Computed values

r2SCAN+U predicts that NaMnAsO4 (R-3) has a density of 3.56 g/cm³.
r2SCAN+rVV10 gives CsRbCr2Br6 (P21) a density of 4.30 g/cm³, an energy above competing phases of 18 meV/atom and a cohesive energy of 3.23 eV/atom.